BiSbF6 (#38) by MS2 (remark: doubtful: the cell and its end members may not have kept one structure) → energy relative to the composition-weighted average of BiF3 and SbF3 in their Cmcm forms 10.89 meV per atom